{"formula": "EtOH adsorbed on fluorinated bixbyite Y2O3(111), with 3.1 bridging F per nm²", "case": "coverage 0.52 per nm², intact", "xc": "r²SCAN+rVV10", "shortest bond from adsorbate O to surface Y [Å]": 2.41, "shortest hydrogen bond (O-H···F, from the adsorbate's H to the acceptor) [Å]": 1.64, "largest change in O-H bond length on adsorption [Å]": 0.028, "largest change in C-O bond length on adsorption [Å]": 0.016}